Calculated properties

Task: estimate the DFT (PBEsol) result for tetragonal (P42/nmc) ZrO2 with Te on 3.12% of the cation sites (stress-free, one quasi-random Zr31TeO64 cell) (remark: not checked against measurements).
Answer: direction-averaged optical permittivity 5.70

Task: estimate the r²SCAN+rVV10 result for the P21/c monoclinic phase of HfO2 with Al dopants on 12.5% of cation sites and Nb co-dopants on 12.5% (stress-free, Hf24Al4Nb4O64 SQS supercell, one configuration) (remark: not checked against measurements).
Answer: direction-averaged optical permittivity 4.68

Task: estimate the DFT (r2SCAN) result for tetragonal (P42/nmc) ZrO2 with Ge on 6.25% of the cation sites, with the dopants filling adjacent cation planes in turn, normal to the polar phase's b axis (stress-free, Zr30Ge2O64 cell) (remark: not checked against measurements).
Answer: direction-averaged optical permittivity 5.03

Q: What does hybrid DFT (HSE06) give for the tetragonal polymorph of Hf0.5Zr0.5O2 (P42/nmc) with 6.25% of its cation sites taken by Ca and 6.25% by W (stress-free, Hf14Zr14Ca2W2O64 SQS supercell, one configuration) (remark: not checked against measurements; the tetragonal cell is distorted, and is tetragonal only on average)?
A: The direction-averaged optical permittivity is 4.54.

Q: What does r²SCAN+rVV10 give for monoclinic HfO2, space group P21/c, doped with aluminum (12.5% of cation sites) and containing 3.12% compensating oxygen vacancies (stress-free, Hf28Al4O62 SQS supercell, one configuration) (remark: not checked against measurements)?
A: The direction-averaged optical permittivity is 4.43.

Task: estimate the DFT (PBEsol) result for monoclinic (P21/c) Hf0.5Zr0.5O2 with Ca on 6.25% of the cation sites and Nb on 12.5% of the cation sites (stress-free, one quasi-random Hf13Zr13Nb4Ca2O64 cell) (remark: not checked against measurements).
Answer: direction-averaged optical permittivity 5.28

Task: estimate the DFT (PBEsol) result for t-Hf0.5Zr0.5O2:Ca (P42/nmc) with 3.12% Ca on the cation sublattice and 1.56% charge-compensating V_O on the O sublattice (coherent with the (001) plane of the polar phase at 0% biaxial strain, in its own most stable orientation, one SQS supercell (Zr16Hf15CaO63)) (remark: not checked against measurements).
Answer: direction-averaged optical permittivity 5.29

Q: What does hybrid DFT (HSE06) give for polar orthorhombic (Pca21) Hf0.5Zr0.5O2 with Co on 6.25% of the cation sites and compensating vacancies on 3.12% of the O sites (stress-free, Hf15Zr15Co2O62 SQS supercell, one configuration) (remark: not checked against measurements)?
A: The direction-averaged optical permittivity is 4.49.

Task: estimate the DFT (LDA) result for tetragonal (P42/nmc) HfO2 with Cd on 6.25% of the cation sites and compensating vacancies on 3.12% of the O sites (stress-free, one quasi-random Hf30Cd2O62 cell) (remark: not checked against measurements; the tetragonal cell is distorted, and is tetragonal only on average).
Answer: direction-averaged optical permittivity 5.13

Task: estimate the hybrid DFT (HSE06) result for Al,Si-codoped t-Hf0.5Zr0.5O2 (P42/nmc) with 6.25% Al and 3.12% Si on the cation sublattice and 1.56% of O sites vacant for charge compensation (stress-free, Zr15Hf14Al2SiO63 SQS supercell, one configuration) (remark: not checked against measurements; the tetragonal cell is distorted, and is tetragonal only on average).
Answer: direction-averaged optical permittivity 4.40

Task: estimate the r²SCAN+rVV10 result for Al,Ga-codoped t-Hf0.5Zr0.5O2 (P42/nmc) with 3.12% Al and 3.12% Ga on the cation sublattice and 1.56% of O sites vacant for charge compensation (stress-free, Hf15Zr15AlGaO63 SQS supercell, one configuration) (remark: not checked against measurements; the tetragonal cell is distorted, and is tetragonal only on average; the cell is held, and may deform if free; the atoms moved further after the cell was relaxed, which leaves some stress).
Answer: direction-averaged optical permittivity 4.82

Q: What does DFT (PBEsol) give for tetragonal (P42/nmc) HfO2 with La on 12.5% of the cation sites, Ce on 6.25% of the cation sites and compensating vacancies on 3.12% of the O sites (stress-free, one quasi-random Hf26La4Ce2O62 cell) (remark: not checked against measurements; the tetragonal cell is distorted, and is tetragonal only on average; the cell is held, and may deform if free)?
A: The direction-averaged optical permittivity is 5.28.

Q: What does DFT (r2SCAN) give for HfO2 (polar orthorhombic, Pca2_1) co-doped with La on 12.5% and Ge on 6.25% of cation sites, with charge-compensating vacancies on 3.12% of the O sublattice (stress-free, Hf26La4Ge2O62 SQS supercell, one configuration) (remark: not checked against measurements; the polar phase is strongly distorted; the cell is held, and may deform if free)?
A: The direction-averaged optical permittivity is 4.57.

Task: estimate the DFT (r2SCAN) result for polar orthorhombic (Pca21) HfO2 with Sr on 6.25% of the cation sites and compensating vacancies on 3.12% of the O sites (stress-free, Hf30Sr2O62 SQS supercell, one configuration) (remark: not checked against measurements).
Answer: direction-averaged optical permittivity 4.60

Q: What does hybrid DFT (HSE06) give for ZrO2 (polar orthorhombic, Pca2_1) co-doped with Y on 6.25% and Ce on 3.12% of cation sites, with charge-compensating vacancies on 1.56% of the O sublattice (stress-free, Zr29Y2CeO63 SQS supercell, one configuration) (remark: not checked against measurements)?
A: The direction-averaged optical permittivity is 4.63.

Q: What does DFT (LDA) give for Ti-substituted ZrO2 with the tetragonal P42/nmc structure and an Ti cation fraction of 6.25% (coherent with the (111) plane of the polar phase at 0% biaxial strain, in its own most stable orientation, one SQS supercell (Zr30Ti2O64)) (remark: not checked against measurements)?
A: The direction-averaged optical permittivity is 5.65.

Task: estimate the r²SCAN+rVV10 result for polar orthorhombic (Pca21) ZrO2 with Sm on 6.25% of the cation sites and compensating vacancies on 1.56% of the O sites (stress-free, one quasi-random Zr30Sm2O63 cell) (remark: not checked against measurements).
Answer: direction-averaged optical permittivity 5.00

Q: What does hybrid DFT (HSE06) give for t-ZrO2:Gd (P42/nmc) with 12.5% Gd on the cation sublattice and 3.12% charge-compensating V_O on the O sublattice (stress-free, Zr28Gd4O62 SQS supercell, one configuration) (remark: not checked against measurements; the tetragonal cell is distorted, and is tetragonal only on average; the cell is held, and may deform if free)?
A: The direction-averaged optical permittivity is 4.61.

Task: estimate the DFT (LDA) result for t-HfO2:Al (P42/nmc) with 6.25% Al on the cation sublattice and 1.56% charge-compensating V_O on the O sublattice (coherent with the (111) plane of the polar phase at 0% biaxial strain, in its own most stable orientation, one SQS supercell (Hf30Al2O63)) (remark: not checked against measurements; the tetragonal cell is distorted, and is tetragonal only on average).
Answer: direction-averaged optical permittivity 5.03

Task: estimate the DFT (r2SCAN) result for monoclinic Hf0.75Zr0.25O2, space group P21/c, doped with lanthanum (6.25% of cation sites) and containing 1.56% compensating oxygen vacancies (stress-free, Hf23Zr7La2O63 SQS supercell, one configuration) (remark: not checked against measurements).
Answer: direction-averaged optical permittivity 4.61

Task: estimate the DFT (PBEsol) result for t-Hf0.5Zr0.5O2:Ba (P42/nmc) with 3.12% Ba on the cation sublattice and 1.56% charge-compensating V_O on the O sublattice (coherent with the (111) plane of the polar phase at +3% biaxial strain, in its own most stable orientation, one SQS supercell (Zr16Hf15BaO63)) (remark: not checked against measurements; the tetragonal cell is distorted, and is tetragonal only on average).
Answer: direction-averaged optical permittivity 5.28

Task: estimate the DFT (LDA) result for polar orthorhombic HfO2 (space group Pca2_1) with 3.12% of the cations replaced by Al and 3.12% by Nb (stress-free, Hf30AlNbO64 SQS supercell, one configuration) (remark: not checked against measurements).
Answer: direction-averaged optical permittivity 5.19

Q: What does DFT (r2SCAN) give for monoclinic ZrO2, space group P21/c, doped with magnesium (6.25% of cation sites) and containing 3.12% compensating oxygen vacancies (stress-free, Zr30Mg2O62 SQS supercell, one configuration) (remark: not checked against measurements)?
A: The direction-averaged optical permittivity is 4.70.

Task: estimate the DFT (PBEsol) result for La,Al-codoped t-HfO2 (P42/nmc) with 3.12% La and 3.12% Al on the cation sublattice and 1.56% of O sites vacant for charge compensation (stress-free, Hf30LaAlO63 SQS supercell, one configuration) (remark: not checked against measurements; the tetragonal cell is distorted, and is tetragonal only on average).
Answer: direction-averaged optical permittivity 5.12

Q: What does DFT (PBEsol) give for C-substituted ZrO2 with the tetragonal P42/nmc structure and an C cation fraction of 6.25% (stress-free, Zr30C2O64 SQS supercell, one configuration) (remark: not checked against measurements; the tetragonal cell is distorted, and is tetragonal only on average)?
A: The direction-averaged optical permittivity is 5.34.

Q: What does hybrid DFT (HSE06) give for t-ZrO2:Nd (P42/nmc) with 18.8% Nd on the cation sublattice and 4.69% charge-compensating V_O on the O sublattice (stress-free, Zr26Nd6O61 SQS supercell, one configuration) (remark: not checked against measurements; the tetragonal cell is distorted, and is tetragonal only on average; nearer to cubic than to tetragonal)?
A: The direction-averaged optical permittivity is 4.56.

Task: estimate the hybrid DFT (HSE06) result for the tetragonal polymorph of ZrO2 (P42/nmc) with 12.5% of its cations replaced by Al, one cation plane normal to the polar phase's b axis being filled before the adjacent one is started, and 3.12% of its O sites left vacant to balance the charge (Zr28Al4O62 supercell, cell shape and volume relaxed to zero stress) (remark: not checked against measurements).
Answer: direction-averaged optical permittivity 4.52

Q: What does r²SCAN+rVV10 give for monoclinic (P21/c) ZrO2 with Sn on 3.12% of the cation sites (stress-free, one quasi-random Zr31SnO64 cell) (remark: not checked against measurements)?
A: The direction-averaged optical permittivity is 4.88.

Task: estimate the DFT (r2SCAN) result for tetragonal (P42/nmc) Hf0.5Zr0.5O2 with Ni on 9.38% of the cation sites and compensating vacancies on 4.69% of the O sites (stress-free, one quasi-random Zr15Hf14Ni3O61 cell) (remark: not checked against measurements; the tetragonal cell is distorted, and is tetragonal only on average; the atoms moved further after the cell was relaxed, which leaves some stress).
Answer: direction-averaged optical permittivity 4.86

Task: estimate the r²SCAN+rVV10 result for monoclinic (P21/c) ZrO2 with Si on 6.25% of the cation sites, with the dopants filling adjacent cation planes in turn, normal to the polar phase's b axis (stress-free, Zr30Si2O64 cell) (remark: not checked against measurements; the monoclinic phase is strongly distorted).
Answer: direction-averaged optical permittivity 4.77

Q: What does r²SCAN+rVV10 give for HfO2 (polar orthorhombic, Pca2_1) co-doped with La on 6.25% and Ce on 3.12% of cation sites, with charge-compensating vacancies on 1.56% of the O sublattice (stress-free, Hf29La2CeO63 SQS supercell, one configuration) (remark: not checked against measurements)?
A: The direction-averaged optical permittivity is 4.79.

Task: estimate the DFT (r2SCAN) result for Ce-substituted Hf0.5Zr0.5O2 with the tetragonal P42/nmc structure and an Ce cation fraction of 12.5% (coherent with the (111) plane of the polar phase at -2% biaxial strain, in its own most stable orientation, one SQS supercell (Hf14Zr14Ce4O64)) (remark: not checked against measurements; the tetragonal cell is distorted, and is tetragonal only on average).
Answer: direction-averaged optical permittivity 5.08